[HSE06 with spin–orbit coupling] CaZnOS (#186), hole carriers: absolute Seebeck coefficient S(T = 600 K) at doping level N = 1e+18 cm⁻³ = 657 μV/K, absolute Seebeck coefficient S(T = 600 K) at doping level N = 1e+19 cm⁻³ = 459 μV/K, absolute Seebeck coefficient S(T = 600 K) at doping level N = 1e+20 cm⁻³ = 268 μV/K, absolute Seebeck coefficient S(T = 600 K) at doping level N = 1e+21 cm⁻³ = 105 μV/K
[HSE06 with spin–orbit coupling] NaNiIO6 (#149), hole carriers (remark: The holes are so heavy that they may hop rather than move in bands, which the calculation assumes): absolute Seebeck coefficient S(T = 600 K) at doping level N = 1e+18 cm⁻³ = 868 μV/K, absolute Seebeck coefficient S(T = 600 K) at doping level N = 1e+19 cm⁻³ = 670 μV/K, absolute Seebeck coefficient S(T = 600 K) at doping level N = 1e+20 cm⁻³ = 472 μV/K, absolute Seebeck coefficient S(T = 600 K) at doping level N = 1e+21 cm⁻³ = 274 μV/K
[HSE06 with spin–orbit coupling] fluoborite (Mg3(BO3)F3), hole carriers (remark: The holes are so heavy that they may hop rather than move in bands, which the calculation assumes): absolute Seebeck coefficient S(T = 600 K) at doping level N = 1e+18 cm⁻³ = 944 μV/K, absolute Seebeck coefficient S(T = 600 K) at doping level N = 1e+19 cm⁻³ = 746 μV/K, absolute Seebeck coefficient S(T = 600 K) at doping level N = 1e+20 cm⁻³ = 547 μV/K, absolute Seebeck coefficient S(T = 600 K) at doping level N = 1e+21 cm⁻³ = 347 μV/K
[HSE06 with spin–orbit coupling] ordered Mg0.9375Zn0.0625O (#123), hole carriers: absolute Seebeck coefficient S(T = 600 K) at doping level N = 1e+18 cm⁻³ = 788 μV/K, absolute Seebeck coefficient S(T = 600 K) at doping level N = 1e+19 cm⁻³ = 590 μV/K, absolute Seebeck coefficient S(T = 600 K) at doping level N = 1e+20 cm⁻³ = 393 μV/K, absolute Seebeck coefficient S(T = 600 K) at doping level N = 1e+21 cm⁻³ = 205 μV/K
[HSE06 with spin–orbit coupling] CaScO(AsO4) (#15), hole carriers: absolute Seebeck coefficient S(T = 600 K) at doping level N = 1e+18 cm⁻³ = 796 μV/K, absolute Seebeck coefficient S(T = 600 K) at doping level N = 1e+19 cm⁻³ = 597 μV/K, absolute Seebeck coefficient S(T = 600 K) at doping level N = 1e+20 cm⁻³ = 399 μV/K, absolute Seebeck coefficient S(T = 600 K) at doping level N = 1e+21 cm⁻³ = 204 μV/K
[HSE06 with spin–orbit coupling] ordered Mg0.2Zn0.8S (#156), hole carriers: absolute Seebeck coefficient S(T = 600 K) at doping level N = 1e+18 cm⁻³ = 628 μV/K, absolute Seebeck coefficient S(T = 600 K) at doping level N = 1e+19 cm⁻³ = 431 μV/K, absolute Seebeck coefficient S(T = 600 K) at doping level N = 1e+20 cm⁻³ = 244 μV/K, absolute Seebeck coefficient S(T = 600 K) at doping level N = 1e+21 cm⁻³ = 102 μV/K
[r²SCAN with spin–orbit coupling] CuIn5Se4S4 (#111), hole carriers (remark: The undoped crystal's own electrons and holes change the coefficient by 10 μV/K or more up to 10¹⁹ per cm³ at 600 K and up to 10²⁰ at 900 K, and the second set's often at heavier doping and lower temperature too. Those values, of which some even have their sign reversed, hang on the gap, and on giving electrons and holes the same relaxation time. r2SCAN usually makes a gap too narrow. HSE06 gives these bands a gap of 1.34 eV; The holes are so heavy that they may hop rather than move in bands, which the calculation assumes): absolute Seebeck coefficient S(T = 600 K) at doping level N = 1e+18 cm⁻³ = -104 μV/K
[HSE06 with spin–orbit coupling] Ba3TiSn2O9 (P-3m1), holes: absolute Seebeck coefficient S(T = 600 K) at doping level N = 1e+18 cm⁻³ = 800 μV/K, absolute Seebeck coefficient S(T = 600 K) at doping level N = 1e+19 cm⁻³ = 601 μV/K, absolute Seebeck coefficient S(T = 600 K) at doping level N = 1e+20 cm⁻³ = 403 μV/K, absolute Seebeck coefficient S(T = 600 K) at doping level N = 1e+21 cm⁻³ = 207 μV/K
[HSE06 with spin–orbit coupling] ZnGeAs2 (P-4m2), electrons: absolute Seebeck coefficient S(T = 600 K) at doping level N = 1e+18 cm⁻³ = -111 μV/K, absolute Seebeck coefficient S(T = 600 K) at doping level N = 1e+19 cm⁻³ = -174 μV/K, absolute Seebeck coefficient S(T = 600 K) at doping level N = 1e+20 cm⁻³ = -80 μV/K
[HSE06 with spin–orbit coupling] LaNb7O19 (#150), hole carriers: absolute Seebeck coefficient S(T = 600 K) at doping level N = 1e+18 cm⁻³ = 656 μV/K, absolute Seebeck coefficient S(T = 600 K) at doping level N = 1e+19 cm⁻³ = 458 μV/K, absolute Seebeck coefficient S(T = 600 K) at doping level N = 1e+20 cm⁻³ = 262 μV/K, absolute Seebeck coefficient S(T = 600 K) at doping level N = 1e+21 cm⁻³ = 82 μV/K
[r²SCAN with spin–orbit coupling] SiAs4Te7 (P-3m1), holes (remark: The undoped crystal's own electrons and holes change the coefficient by 10 μV/K or more up to 10¹⁹ per cm³ at 300 K, up to 10²⁰ at 600 K and up to 10²⁰ at 900 K, and the second set's often at heavier doping and lower temperature too. Those values, of which some even have their sign reversed, hang on the gap, and on giving electrons and holes the same relaxation time. r2SCAN usually makes a gap too narrow. HSE06 gives these bands a gap of 0.17 eV): absolute Seebeck coefficient S(T = 600 K) at doping level N = 1e+18 cm⁻³ = 7 μV/K, absolute Seebeck coefficient S(T = 600 K) at doping level N = 1e+19 cm⁻³ = 29 μV/K
[r²SCAN with spin–orbit coupling] AgHgSbSe2 (#11), hole carriers (remark: The undoped crystal's own electrons and holes change the coefficient by 10 μV/K or more up to 10¹⁸ per cm³ at 300 K, up to 10¹⁹ at 600 K and up to 10²⁰ at 900 K, and the second set's often at heavier doping and lower temperature too. Those values, of which some even have their sign reversed, hang on the gap, and on giving electrons and holes the same relaxation time. r2SCAN usually makes a gap too narrow. HSE06 gives these bands a gap of 0.33 eV): absolute Seebeck coefficient S(T = 600 K) at doping level N = 1e+18 cm⁻³ = -49 μV/K
[HSE06 with spin–orbit coupling] AgRhS2 (#11), hole carriers: absolute Seebeck coefficient S(T = 600 K) at doping level N = 1e+18 cm⁻³ = 765 μV/K, absolute Seebeck coefficient S(T = 600 K) at doping level N = 1e+19 cm⁻³ = 567 μV/K, absolute Seebeck coefficient S(T = 600 K) at doping level N = 1e+20 cm⁻³ = 369 μV/K, absolute Seebeck coefficient S(T = 600 K) at doping level N = 1e+21 cm⁻³ = 174 μV/K
[HSE06 with spin–orbit coupling] Mg3PtO2(BO3)2 (#12), hole carriers: absolute Seebeck coefficient S(T = 600 K) at doping level N = 1e+18 cm⁻³ = 784 μV/K, absolute Seebeck coefficient S(T = 600 K) at doping level N = 1e+19 cm⁻³ = 586 μV/K, absolute Seebeck coefficient S(T = 600 K) at doping level N = 1e+20 cm⁻³ = 389 μV/K, absolute Seebeck coefficient S(T = 600 K) at doping level N = 1e+21 cm⁻³ = 199 μV/K
[HSE06 with spin–orbit coupling] full-Heusler Fe2NbAl, hole carriers: absolute Seebeck coefficient S(T = 600 K) at doping level N = 1e+18 cm⁻³ = 549 μV/K, absolute Seebeck coefficient S(T = 600 K) at doping level N = 1e+19 cm⁻³ = 354 μV/K, absolute Seebeck coefficient S(T = 600 K) at doping level N = 1e+20 cm⁻³ = 183 μV/K, absolute Seebeck coefficient S(T = 600 K) at doping level N = 1e+21 cm⁻³ = 82 μV/K
[HSE06 with spin–orbit coupling] ordered PbZr0.5Ti0.5O3 (#99), n-type carriers: absolute Seebeck coefficient S(T = 600 K) at doping level N = 1e+18 cm⁻³ = -454 μV/K, absolute Seebeck coefficient S(T = 600 K) at doping level N = 1e+19 cm⁻³ = -260 μV/K, absolute Seebeck coefficient S(T = 600 K) at doping level N = 1e+20 cm⁻³ = -101 μV/K
[r²SCAN with spin–orbit coupling] D023 HfAl3, hole carriers (remark: The undoped crystal's own electrons and holes change the coefficient by 10 μV/K or more up to 10²¹ per cm³ at 300 K, up to 10²¹ at 600 K and up to 10²¹ at 900 K, and the second set's often at heavier doping and lower temperature too. Those values, of which some even have their sign reversed, hang on the overlap, and on giving electrons and holes the same relaxation time): absolute Seebeck coefficient S(T = 600 K) at doping level N = 1e+18 cm⁻³ = -1 μV/K, absolute Seebeck coefficient S(T = 600 K) at doping level N = 1e+19 cm⁻³ = -1 μV/K, absolute Seebeck coefficient S(T = 600 K) at doping level N = 1e+20 cm⁻³ = -1 μV/K
[HSE06 with spin–orbit coupling] K4P3 (#63), hole carriers: absolute Seebeck coefficient S(T = 600 K) at doping level N = 1e+20 cm⁻³ = 0 μV/K
[HSE06 with spin–orbit coupling] AgIn3As2S2 (#115), hole carriers: absolute Seebeck coefficient S(T = 600 K) at doping level N = 1e+18 cm⁻³ = 603 μV/K, absolute Seebeck coefficient S(T = 600 K) at doping level N = 1e+19 cm⁻³ = 410 μV/K, absolute Seebeck coefficient S(T = 600 K) at doping level N = 1e+20 cm⁻³ = 228 μV/K, absolute Seebeck coefficient S(T = 600 K) at doping level N = 1e+21 cm⁻³ = 91 μV/K
[HSE06 with spin–orbit coupling] SrCa2(PO4)2 (#166), n-type carriers: absolute Seebeck coefficient S(T = 600 K) at doping level N = 1e+18 cm⁻³ = -699 μV/K, absolute Seebeck coefficient S(T = 600 K) at doping level N = 1e+19 cm⁻³ = -501 μV/K, absolute Seebeck coefficient S(T = 600 K) at doping level N = 1e+20 cm⁻³ = -304 μV/K, absolute Seebeck coefficient S(T = 600 K) at doping level N = 1e+21 cm⁻³ = -120 μV/K
[HSE06 with spin–orbit coupling] AgBSe2 (#122), n-type carriers: absolute Seebeck coefficient S(T = 600 K) at doping level N = 1e+18 cm⁻³ = -475 μV/K, absolute Seebeck coefficient S(T = 600 K) at doping level N = 1e+19 cm⁻³ = -282 μV/K, absolute Seebeck coefficient S(T = 600 K) at doping level N = 1e+20 cm⁻³ = -123 μV/K
[HSE06 with spin–orbit coupling] Ba3Bi2MgO9 (#164), hole carriers: absolute Seebeck coefficient S(T = 600 K) at doping level N = 1e+18 cm⁻³ = 727 μV/K, absolute Seebeck coefficient S(T = 600 K) at doping level N = 1e+19 cm⁻³ = 626 μV/K, absolute Seebeck coefficient S(T = 600 K) at doping level N = 1e+20 cm⁻³ = 429 μV/K, absolute Seebeck coefficient S(T = 600 K) at doping level N = 1e+21 cm⁻³ = 236 μV/K
[HSE06 with spin–orbit coupling] RbBiF6 (#148), hole carriers (remark: The holes are so heavy that they may hop rather than move in bands, which the calculation assumes): absolute Seebeck coefficient S(T = 600 K) at doping level N = 1e+18 cm⁻³ = 919 μV/K, absolute Seebeck coefficient S(T = 600 K) at doping level N = 1e+19 cm⁻³ = 721 μV/K, absolute Seebeck coefficient S(T = 600 K) at doping level N = 1e+20 cm⁻³ = 522 μV/K, absolute Seebeck coefficient S(T = 600 K) at doping level N = 1e+21 cm⁻³ = 324 μV/K
[r²SCAN with spin–orbit coupling] Y3AlC3 (Pmma), electrons (remark: The undoped crystal's own electrons and holes change the coefficient by 10 μV/K or more up to 10²¹ per cm³ at 300 K, up to 10²¹ at 600 K and up to 10²¹ at 900 K, and the second set's often at heavier doping and lower temperature too. Those values, of which some even have their sign reversed, hang on the overlap, and on giving electrons and holes the same relaxation time. r2SCAN can close a real gap. HSE06 gives these bands no gap): absolute Seebeck coefficient S(T = 600 K) at doping level N = 1e+18 cm⁻³ = 0 μV/K